## ordered PbI$_{1.75}$Br$_{0.25}$, sheet
GGA-PBEsol results
remark: doubtful: it includes the strain energy of another functional's geometry
enthalpy of mixing from the two-dimensional end members PbI$_2$ and PbBr$_2$ of the same structure type: 0.948 meV atom⁻¹